In-Zn-O in the amorphous phase (In:Zn at. ratio 2:1), In atom (bonded to 5 O; 3.12 Å from the defect) at interstitial H (charge -1; as H on metal; nearest metals Zn at 1.7 Å, In at 1.9 Å, In at 2.7 Å, In at 3.1 Å and In at 3.2 Å) | r2SCAN (remark: such values missed their lab check, which had only other elements; a learned potential made the glass; usually not the lowest form at this charge) | nuclear quadrupole interaction constant C_Q(¹¹⁵In): 54 MHz | ηQ: 0.25
In-Zn-O in the amorphous phase (In:Zn at. ratio 5:1), In atom (bonded to 5 O at 2.00 to 2.29 Å), defect-free, quenched sample 5 | LAK on r2SCAN geometries (remark: such values missed their lab check, which had only other elements; a learned potential made the glass) | nuclear quadrupole interaction constant C_Q(¹¹⁵In): -310 MHz
In-Ga-O in the amorphous phase (In:Ga at. ratio 2:1), In atom (bonded to 5 O; to 6 O without the defect; 2.14 Å from the defect) at an O vacancy (charge +2; the missing O was bonded to 3 In and 1 Ga; nearest metals Ga at 1.8 Å, In at 2.1 Å, In at 2.1 Å, In at 2.6 Å and Ga at 3.8 Å) | r2SCAN (remark: such values missed their lab check, which had only other elements; a learned potential made the glass; includes a lasting rearrangement of the glass) | nuclear quadrupole interaction constant C_Q(¹¹⁵In): -174 MHz | ηQ: 0.69
amorphous In-Ga-Zn-O (In:Ga:Zn = 10:1:1), In atom (bonded to 5 O; 3.27 Å from the defect) at interstitial H (charge +1; as a hydroxyl; nearest metals In at 2.7 Å, In at 2.7 Å, In at 2.9 Å, Zn at 3.1 Å and In at 3.1 Å) | r2SCAN (remark: such values missed their lab check, which had only other elements; a learned potential made the glass) | nuclear quadrupole interaction constant C_Q(¹¹⁵In): 207 MHz | ηQ: 0.70
amorphous In-Ga-Zn-O (In:Ga:Zn = 3:1:1), In atom (bonded to 5 O; 3.10 Å from the defect) at an O vacancy (charge +2; the missing O was bonded to 2 In, 1 Ga and 1 Zn; nearest metals Zn at 2.3 Å, In at 2.5 Å, In at 2.7 Å, Ga at 2.9 Å and In at 3.1 Å) | HSE06 on r2SCAN geometries (remark: such values missed their lab check, which had only other elements; a learned potential made the glass) | nuclear quadrupole interaction constant C_Q(¹¹⁵In): 256 MHz